Calculations on InGa2AlN2As2 (space group Cm) with r²SCAN yield a volume of 17.1 Å³/atom.
Calculations on PtFeO3 (space group R-3) with r²SCAN (remark: not the ground state) yield a volume of 10.9 Å³/atom.
Calculations on TiZn5 (space group Cmmm) with PBEsol yield a volume of 14.2 Å³/atom.
With PET-MAD-S 1.6+D3(BJ) (machine-learned potential), we obtain for Cd4MgS2Se3 (space group R3m) a volume of 26.4 Å³/atom.
With MACE-MPA-0 (machine-learned potential), we obtain for AlRu3NbTi (space group Amm2) a volume of 14.8 Å³/atom.
With HSE06, we obtain for AgScLa2 (space group P4mm) a volume of 29.4 Å³/atom.
With BEEF-vdW, we obtain for LaCuGa2Al (space group I-4m2) a volume of 19.7 Å³/atom.
Calculations on GeSi11C2 (space group R3m) (uniaxial [0001] strain of -0.8%) with PBEsol yield a volume of 17.2 Å³/atom.